Calculated properties

formula, symmetry, case, experiment, functional, remark, computed energy band gap [eV]
Na₃CuNb₂Sb₂O₁₂, No. 148, -, -, hybrid DFT (HSE06), -, 1.34
Sr₇Ag₂₄AuF₄₈, No. 35, -, -, hybrid DFT (HSE06), -, 0.28
CuScW₂O₈, No. 15, -, -, hybrid DFT (HSE06), -, 1.88
Cd₂ZnPSCl, No. 9, -, -, hybrid DFT (HSE06), -, 2.08
Y₃AuO₆, No. 2, -, -, hybrid DFT (HSE06), -, 3.60
KRh₄Ga₂Bi₂, No. 123, -, -, DFT (r2SCAN), -, 0.00
Cu₂GeSe₂S, No. 44, -, -, hybrid DFT (HSE06), -, 0.00
Cs₂WO(O₂)F₄, No. 36, -, -, DD-r2SCANH with spin-orbit coupling, -, 7.59
Cs₈PdSn₇I₈O₄₈, No. 149, -, -, r2SCANh, -, 3.68
Gd3NiAlO7, P63, -, -, DFT (r2SCAN), -, 2.83
KBaVO4, Pnma, -, -, PBE0, -, 6.54
LiBaSr₂Mg₂CuP₄, No. 143, -, -, hybrid DFT (HSE06), -, 1.29
SmNiGe, No. 62, spin-paired calculation, -, DFT (r2SCAN), 4f levels left out, 0.00
InSe, No. 12, -, "InSe (γ): band gap = 1.25 eV (direct, bulk)", HSE06 with spin-orbit coupling, -, 1.38
Mg₇Cd₈Zn₁₆SnTe₃₂, No. 1, -, -, HSEsol, -, 1.20
Zn2AuScO4, P-3m1, -, -, hybrid DFT (HSE06), -, 2.20
Ca₂PbSnSe₄, No. 44, -, -, hybrid DFT (HSE06), -, 0.78
Ca3MgS4, R-3m, -, -, DFT (r2SCAN), -, 2.88
K₂SiAs₂, No. 72, -, -, DD-r2SCANH with spin-orbit coupling, -, 2.22
vaterite-type ErBO₃, No. 15, -, -, DFT (r2SCAN), 4f levels left out, 6.26
PbTi16Ge7O48, P222, -, -, hybrid DFT (HSE06), -, 4.23
Cs₂Cd₃S₄, No. 72, -, -, DD-RSH-CAM with spin-orbit coupling, -, 3.89
Ca7PbNb8F48, R3m, -, -, hybrid DFT (HSE06), -, 2.26
Sn(SO₄)(SeO₄), No. 147, -, -, G0W0 with spin-orbit coupling, -, 5.72